{"formula": "InGaNAs", "sg": "P3m1", "case": "(11-20) surface, 7.4 Å film", "xc": "PET-MAD-S 1.6 (machine-learned potential)", "surface energy σ [J/m^2]": -0.14}
{"formula": "(1 0 0)-oriented In2AlSb3 surface", "sg": "#119", "case": "d_slab = 9.1 Å", "xc": "DFT-PBEsol", "surface energy σ [J/m^2]": 0.49}
{"formula": "(10-10)-oriented β-diplatinum silicide surface", "case": "d_slab = 5.6 Å", "xc": "DFT (LDA)", "remark": "doubtful: it includes the strain energy of another functional's geometry", "surface energy σ [J/m^2]": 2.18}
{"formula": "(1 0 0)-oriented BaHfTe3 surface", "sg": "#62", "case": "d_slab = 12.0 Å", "xc": "DFT-PBEsol", "surface energy σ [J/m^2]": 0.45}
{"formula": "(11-20)-oriented B3AlN4 surface", "sg": "#156", "case": "d_slab = 6.7 Å", "xc": "DFT (LDA)", "remark": "doubtful: it includes the strain energy of another functional's geometry", "surface energy σ [J/m^2]": 1.64}
{"formula": "PtTe", "sg": "R-3m", "case": "(10-11) surface, 6.8 Å film", "xc": "SevenNet-l3i5 (machine-learned potential)", "surface energy σ [J/m^2]": 0.50}
{"formula": "(11-20)-oriented SnGeSTe surface", "sg": "#160", "case": "d_slab = 8.3 Å", "xc": "DFT (LDA)", "remark": "doubtful: it includes the strain energy of another functional's geometry", "surface energy σ [J/m^2]": 0.37}
{"formula": "(0 0 1)-oriented monoclinic copper(II) fluoride surface", "sg": "#14", "case": "d_slab = 7.0 Å", "xc": "RPBE", "remark": "doubtful: it includes the strain energy of another functional's geometry", "surface energy σ [J/m^2]": 0.32}
{"formula": "(0 1 0)-oriented InGaAlN3 surface", "sg": "#8", "case": "d_slab = 14.7 Å", "xc": "DFT-PBE", "remark": "doubtful: it includes the strain energy of another functional's geometry", "surface energy σ [J/m^2]": 1.52}
{"formula": "(1 0 0)-oriented Mo2CoS4 surface", "sg": "#12", "case": "d_slab = 16.6 Å", "xc": "DFT-PBE", "remark": "doubtful: it includes the strain energy of another functional's geometry", "surface energy σ [J/m^2]": 2.30}
{"formula": "(0 0 1)-oriented AuCuFe2Bi2 surface", "sg": "#115", "case": "d_slab = 7.6 Å", "xc": "DFT-PBEsol", "remark": "doubtful: it includes the strain energy of another functional's geometry", "surface energy σ [J/m^2]": 0.63}
{"formula": "(0 1 0)-oriented ZrTiSi2 surface", "sg": "#31", "case": "d_slab = 20.3 Å", "xc": "PET-OMat-S (machine-learned potential)", "surface energy σ [J/m^2]": 2.20}